When titanium impurity atoms dissolved in tantalum mononitride (TaN) (space group P-62m, No. 189) (chemical potentials bounded by the elemental phases or spontaneous vacancy formation, competing compounds not considered) is calculated with r2SCAN (remark: this method missed its lab check; may not be converged with the cell's size; this route is in doubt), the activation energy for Ta-vacancy-mediated diffusion at equilibrium under Ta-rich conditions, referenced to the most stable site is 6.84 eV and the N-rich equilibrium activation enthalpy of diffusion via V_Ta, with its most stable site as the zero of energy is 4.14 eV.
We ran PBEsol on polar orthorhombic (Pca21) ZrO2 with Be on 3.12% of the cation sites and compensating vacancies on 1.56% of the O sites ((001) film at 0% biaxial strain, one quasi-random Zr31BeO63 cell, uniform polarization reversal with oxygen crossing the cation planes, through Pbcm) (remark: not checked against measurements) and found that its polarization reversal barrier is 141.0 meV per formula unit, its reaction energy of polarization switching, E_final − E_initial, without dopant rearrangement is 12.1 meV per formula unit and its half the switched polarization along c is 71.2 μC/cm².
When the gas-phase ligand exchange Hf(N(CH3)2)3Cp + AlCl3 → Hf(N(CH3)2)3Cl + AlCpCl2 is calculated with PW6B95-D3(BJ)//ωB97X-D3(BJ) (remark: not checked against measurements; the saddle lies below the separated products), the activation enthalpy at 298 K relative to the separated reactants on the singlet surface is -79.7 kJ/mol.
When the ligand transfer F* + AlH(CH3)2 → H* + AlF(CH3)2, which hands H to a top In atom (originally bonded to 6 F) on InF3(01-12) (1.17 nm² cell) is calculated with HSE06-D3(BJ)//r2SCAN+rVV10 (remark: r2SCAN+rVV10 missed its lab check on barriers; no saddle was found; the barrier from the intact adsorbed state is unknown), the highest overall barrier between any state and a later state, with the desorption step counted is 1.82 eV.
We ran HSE06 on a substitutional tantalum impurity at the titanium site (TaTi) in rutile (titania) (charge 0, spin 1/2, about C2v symmetry, nucleus: Ti with 6 O at 1.93 to 2.00 Å, 3.56 Å from the atom with the most spin, mean of 2 alike) (remark: the defect's images may have set the spin's place) and found that its Voronoi atomic spin population ρ is 0.016 electrons, its integrated s spin density inside the atomic PAW sphere is 0.001 electrons, its p contribution to the site's PAW-sphere spin magnetisation is 0.001 electrons and its integrated d spin density inside the atomic PAW sphere is 0.016 electrons.
We ran r2SCAN ΔSCF on r2SCAN+rVV10 geometries on a surface Hf atom (bonded to 3 O and 4 F, and to F of the adsorbate; 2.2 Å below the adsorbate-free surface's top heavy atom) beside intact adsorbed SiF4 on HfO2(-111) (monoclinic, fluorinated, F coverage 18.3 nm⁻²) (θ = 0.76 nm⁻²) (remark: its lab check passed, but had no case like this; the surface is metastable, as it has a lower form; less sure for a transition metal in a compound) and found that its Hf 4f7/2 binding energy shift relative to the substrate peak is 1.10 eV, its Hf 4f7/2 CLS in the initial-state approximation, relative to the substrate peak is 0.80 eV and its Hf 4f7/2 final-state shift vs. the substrate line is 0.30 eV.
We ran r2SCAN on r2SCAN+rVV10 geometries on the reaction Si-CH3 + CH3OH → Si-OCH3 + CH4 of one molecule with one Si-CH3 bond in methylated silica glass (SiCOH) with equal numbers of methyl groups and Si atoms (simulation cell Si22C22O33H66) (a single typical 1.84 Å bond between the attacked Si (bound to 3 O, 1 C) and the leaving C (bound to 3 H, 1 Si, angles to the bond 110°, 111°, 113°)) (remark: barely checked against measurements; the glass is a bond-switching model; probably about 0.2 eV too low, to judge by coupled cluster on molecules) and found that its E_TS (vs. free gas + empty glass) is 2.25 eV and its transition-state energy above the molecule's lowest state beside the bond is 2.16 eV.
We ran rev-vdW-DF2 on a single carbon adatom on a bare RuAl(110) surface and found that its closest Ru separation at the diffusion saddle point (lowest-barrier hop) is 1.76 Å, its adatom height at the transition state of the easiest hop, relative to the clean surface's outermost atom is 1.30 Å, its net Bader charge at the saddle point of the lowest-energy hopping path is -0.99 e and its absolute Hirshfeld spin moment of the adatom at the saddle point of the easiest hop is 0.00 Bohr magnetons.
We ran r2SCAN molecular dynamics on the recoil ejection of AlCl from the surface of rearranged amorphous Al2O3 with OH, then modified by replacing OH with Cl (5.4 per nm²) (kick along the outward normal to the group fragment of 1 Al and 1 Cl as a whole with ligands that it shared with its neighbours, which has 3 Al-O and 1 Cl-Al bonds to the surface and whose Al lies 3.80 Å below the highest atom, 1.11 nm² cell at 0 K, one trajectory after a recoil of 28.84 eV) (remark: a learned potential made the glass) and found that its force pulling the fragment of 1 Al and 1 Cl back (at 47.98 fs) is 2.02 eV/Å, its force pulling the fragment of 1 Al and 1 Cl back (at 56.17 fs) is 1.70 eV/Å, its force pulling the fragment of 1 Al and 1 Cl back (at 64.92 fs) is 1.14 eV/Å, its force pulling the fragment of 1 Al and 1 Cl back (at 73.92 fs) is 0.72 eV/Å, its force pulling the fragment of 1 Al and 1 Cl back (at 84.36 fs) is 0.46 eV/Å and its force pulling the fragment of 1 Al and 1 Cl back (at 94.08 fs) is 0.33 eV/Å.
We ran HSE06 on a silicon–vacancy defect pair (SiIn–VP) in zinc-blende indium(III) phosphide (charge +1, spin 1/2, about Cs symmetry, nucleus: P with 4 In at 2.54 to 2.59 Å, 6.62 Å from the atom with the most spin, mean of 2 alike) and found that its Voronoi atomic spin population ρ is 0.017 electrons, its integrated s spin density inside the atomic PAW sphere is 0.002 electrons and its p contribution to the site's PAW-sphere spin magnetisation is 0.008 electrons.
When the fourth transition structure for aqueous-phase cleavage of Si-N in SiF3-NHSiH3 by H3PO4, as a cluster model of silicon nitride (4 further explicit waters, etchant at 1 mol/L, associative path; at this point: H transfer) is calculated with ωB97M-V/SMD//B3LYP-D4, the Wiberg bond index of the Si–N bond to the leaving group is 0.44, the IAO partial charge of the central Si is 1.93 e and the q_IAO(leaving N) is -0.93 e.
When the gas-phase protolysis Nb(NH2)Cl4 + NH3 → Nb(NH2)2Cl3 + HCl is calculated with ωB97X-D3(BJ), the molar reaction entropy Δ_rS at T = 298 K and p = 1 bar is 2.6 J/(mol K) and the change in zero-point energy on reaction is -8.8 kJ/mol.
We ran r2SCAN+rVV10 on an F atom (bonded to 3 Ti of the surface; one of 2 alike) of reacted hexafluoroacetylacetone (enol) (split into C5HF4O2 (on Ti), 2 × F (on Ti) and H (on Ti)) on clean Ti(0001) surface (θ = 0.84 nm⁻²) (remark: other products may be lower) and found that its shortest F–Ti_surf bond distance is 2.05 Å, its max. F-Ti bond length (adsorbate-substrate) is 2.16 Å and its height along the surface normal, measured from the adsorbate-free slab's topmost heavy atom is 1.2 Å.
When O_i point defect near the interface of a-Al2O3 on a-SiO2 (charge-dependent bonding (+1: 2 Al + 1 O, -2: 3 Al), 4.7 Å within a-Al2O3 from interface 1) is calculated with HSE06 (remark: one site in one model; this method missed its lab check), the isotropic HFCC (17O) of the atom with the largest spin population, charge state -1 is -66.4 MHz.
We ran r2SCAN on As on Si's site next to interstitial F in 4H-SiC (space group P63mc) (4H polytype, charge 0, on the Si site with 4 C at 1.88 to 1.89 Å) and found that its C Bader charge (mean of 2 atoms, 1.7 Å from defect centre) is -2.17 e, its Si Bader charge (mean of 2 atoms, 2.2 Å from defect centre) is 2.76 e, its Bader charge on a single C atom at 2.5 Å from the defect centre is -2.69 e, its Si Bader charge (mean of 2 atoms, 2.6 Å from defect centre) is 2.71 e, its Bader charge on a single C atom at 2.7 Å from the defect centre is -2.25 e and its Bader charge on a single C atom at 2.8 Å from the defect centre is -2.67 e.
We ran r2SCAN on F on O's site next to interstitial H in wurtzite BeO (space group P63mc) (charge 0, Cs symmetry, atom: the defect's H, with 2 Be as neighbours) and found that its Einstein frequency along the stiffest axis (all other atoms fixed) is 2401 cm-1, its middle principal Einstein frequency of the atom with the rest of the lattice held fixed is 1335 cm-1 and its lowest vibrational wavenumber from the single-atom partial Hessian (all other atoms frozen) is 1203 cm-1.
When the SiF3(OGa(OH)2(H2O)) → SiF3(OP(O)(OH)2) step in water (H3PO4 consumed, Ga(OH)3(H2O) produced) (in pure water, 1 M undissociated molecules, continuum solvation only) is calculated with PBE0-D3(BJ)/SMD//B3LYP-D4 (remark: checked against only a few measurements), the Gibbs free energy of reaction at 25 °C is 45.2 kJ/mol.
We ran r2SCAN+rVV10 on the reaction GeH3Cl(g) → GeH3* + Cl* (dissociative adsorption; GeH3 goes to the Ge rest atom and Cl to the Ge adatom) at an adatom and the nearest rest atom (bare Ge and bare Ge) on clean Ge(111)-2×2 with adatoms (1.66 nm² cell) and found that its zero-point energy correction to the activation energy from the adsorbed state is 0.00 eV, its ΔZPE of the transition state relative to the separated reactants is 0.01 eV, its ZPE correction to the adsorption energy of the unreacted adsorbed state is 0.01 eV and its difference in zero-point energy between the product and the separated reactants (product minus reactants) is 0.01 eV.
We ran r2SCAN with semicore states on an O atom (bonded to 2 In and 1 Zn at 1.85 to 2.08 Å) in amorphous In-Zn oxide (In:Zn = 1:1) (defect-free, quenched sample 5) (remark: such values missed their lab check; a learned potential made the glass) and found that its ¹⁷O C_Q is 3.46 MHz.
We ran r2SCAN on a fluorine–tin defect pair (FO–SnSi) in α-quartz silicon dioxide (space group P3221, No. 154) (lowest-energy configuration for each charge state) (remark: the supercell may bias an open shell's anisotropy; not checked against measurements) and found that its strain derivative of the formation energy in charge state 0 under tensile biaxial strain in the (001) plane is -123 meV/%, its strain derivative of the defect formation energy for uniaxial stress along [100] (tensile strain positive), charge state 0, minimum over defect orientations is -80 meV/% and its rate of change of the formation energy with uniaxial-stress tensile strain along [100], q = 0, highest value over orientations is -26 meV/%.
When Ga on As's site next to Te on As's site in zinc-blende GaAs (space group F-43m) (charge 0, spin 1/2, about Cs symmetry, nucleus: Te with 4 Ga at 2.67 to 2.77 Å, part of the defect, 3.94 Å from the atom with the most spin) is calculated with DD-PBE0 on HSE06 geometries, the Voronoi atomic spin population ρ is 0.045 electrons.
We ran LC-ωPBE-D3(BJ)/SMD//B3LYP-D4 on the reaction of the HF2⁻ anion with SiH2(GeH3)–OH (model compound for SiGe) that cleaves the Si–O linkage in water (with 3 extra explicit water molecules and 1 M etchant, via an associative route) (remark: this method missed its lab check) and found that its free energy of the pre-reaction complex with respect to the isolated reactants at 25 °C is 22.9 kJ/mol, its Gibbs energy change from the separated reactants to the first intermediate (adduct) at 25 °C is 35.0 kJ/mol, its ΔG(separated reactants → TS2) at 25 °C with 2 H transfers in TS2 is 41.3 kJ/mol, its ΔG(separated reactants → adduct Int2) at 25 °C is 19.8 kJ/mol and its ΔG of the product complex vs. separated reactants (25 °C) is 0.3 kJ/mol.
When an O atom (bonded to 3 In and 1 Zn; 2.47 Å from the defect) at an O vacancy holding one H (charge -1; as H on metal; the missing O was bonded to 3 In; nearest metals In at 1.7 Å, In at 1.9 Å, In at 2.3 Å, Zn at 3.0 Å and In at 3.8 Å) in amorphous indium zinc oxide with an atomic In:Zn ratio of 5:1 is calculated with LAK on r2SCAN geometries (remark: such values missed their lab check; a learned potential made the glass; it may ionize in a larger cell; metals trap two of the electrons, and in HSE06 such forms are almost never as stable as charge +1), the ¹⁷O C_Q is 2.00 MHz.
We ran LAK ΔSCF on r2SCAN geometries on a Zn atom (neighbours O at 1.92, 1.92 and 2.07 Å; H at 1.68 Å; nearest metal Zn at 2.67 Å; 1.68 Å from the defect) at interstitial H (charge -1; as H on metal; nearest metals Zn at 1.7 Å, Zn at 1.7 Å, Zn at 3.1 Å, Zn at 3.1 Å and Zn at 3.3 Å) in amorphous multicomponent oxide with In, Ga and Zn cations in a mole ratio of 1:3:6 (remark: not checked against measurements; a learned potential made the glass; usually not the lowest form at this charge; without the cell's charged background, about 0.2 eV higher per unit of positive charge) and found that its Zn 2p core-level binding energy shift relative to the Zn average in the defect-free film is -0.15 eV.